Computed values

Y2SbTe [R-3m], (11-20) surface, 4.3 Å film by r²SCAN -> surface energy per unit area 0.85 J/m2
CuKCs<sub>4</sub>O<sub>2</sub>Se [P4/mmm, No. 123], neutral Cu antisite on the Se site, 36-atom cell by r²SCAN -> average outward breathing displacement of the defect's nearest neighbours 0.125 Å, largest displacement of a host atom 0.155 Å